Calculations on CsSnBr3 in R3c with HSE06 yield a calculated least direct gap of 1.96 eV.
With HSE06, we obtain for cubic NaScO2 in Fd-3m a calculated least direct gap of 5.38 eV, a density of 3.61 g/cm³ and an energy above competing phases of 16 meV/atom.
With HSE06, we obtain for rhombohedral Sm2O3 in R-3c (remark: 4f levels left out) a calculated least direct gap of 5.86 eV. As measured, Sm2O3 (cubic, Ia-3) has a band gap of 5.0 eV.
Calculations on monoclinic Ni5O4(AsO4)2 in C2 with r2SCAN+U yield a calculated least direct gap of 0.35 eV.
With HSE06, we obtain for orthorhombic IrVO4 in Pnc2 a calculated least direct gap of 0.84 eV.
With HSE06, we obtain for orthorhombic BiHgO2I in Pbcn a calculated least direct gap of 2.27 eV.
With HSE06, we obtain for rhombohedral Ba6V2W2O17 in R-3m a calculated least direct gap of 4.89 eV.
With HSE06, we obtain for pyrite-type MnSe2 a calculated least direct gap of 2.01 eV and a density of 5.25 g/cm³.
With PBE, we obtain for SrLaON in P21/c a calculated least direct gap of 0.96 eV.
With HSE06, we obtain for tetragonal Cs4SrBi2 in P4_2/mcm a calculated least direct gap of 0.63 eV.
With r2SCAN, we obtain for rhombohedral La2MgNiO6 in R-3 a calculated least direct gap of 1.75 eV.
With HSE06, we obtain for cubic TiOSe in P2_13 a calculated least direct gap of 2.39 eV.
With HSE06, we obtain for cubic Ra2AcBiO6 in Fm-3m a calculated least direct gap of 4.00 eV and a density of 8.97 g/cm³.
With HSE06, we obtain for orthorhombic BaPbHgF6 in Imm2 a calculated least direct gap of 4.83 eV.
With r2SCAN, we obtain for rhombohedral CaMn3O6 in R-3 a calculated least direct gap of 0.90 eV.
With HSE06, we obtain for Rb2SnAs2 in Ibam a calculated least direct gap of 1.87 eV.
With BEEF-vdW, we obtain for tetragonal Be3As2 in I-42d a calculated least direct gap of 0.77 eV.
Calculations on tetragonal Rb2O in P4/nmm with HSE06 yield a calculated least direct gap of 2.78 eV.
Calculations on monoclinic Cu(OH)F in P2_1/c with HSE06 yield a calculated least direct gap of 3.91 eV.
Calculations on CaGa6N6 in P-3m1 with r2SCANh yield a calculated least direct gap of 1.36 eV and a density of 5.74 g/cm³.
With r2SCAN+U, we obtain for orthorhombic RaBaFeTeO6 in Cccm a calculated least direct gap of 1.19 eV.
With r2SCAN+U, we obtain for rhombohedral CsMnCl4 in R-3 a calculated least direct gap of 1.35 eV.
With HSE06+D3, we obtain for orthorhombic HfSnSe2S in Pmn2_1 a calculated least direct gap of 1.23 eV, a density of 6.64 g/cm³ and an energy above competing phases of 27 meV/atom.
With PBE, we obtain for Rb2CuAs in Cmcm a calculated least direct gap of 0.83 eV.
With HSE06, we obtain for monoclinic NaSiH3 in Cm a calculated least direct gap of 3.72 eV.
With r2SCAN+rVV10, we obtain for CsPS3 in C2221 a calculated least direct gap of 3.04 eV.
With HSE06, we obtain for Th2I5BrCl2 in P1 a calculated least direct gap of 2.98 eV.
Calculations on triclinic Li4Mo5O10 in P-1 with r2SCAN+U yield a calculated least direct gap of 1.22 eV.
Calculations on rhombohedral LiYSe2 in R-3m with PBE yield a calculated least direct gap of 2.70 eV.
Calculations on monoclinic Rb2PH2 in Cm with HSE06 yield a calculated least direct gap of 2.02 eV.
With HSE06, we obtain for monoclinic B2O3 in Cc a calculated least direct gap of 7.97 eV and a density of 1.89 g/cm³. As measured, B2O3 (amorphous) has a density of 1.844 g/cm³ (298 K, glass, 18-25 C).
Calculations on TlPb3BiO5 in P4/nmm with HSE06 yield a calculated least direct gap of 0.60 eV.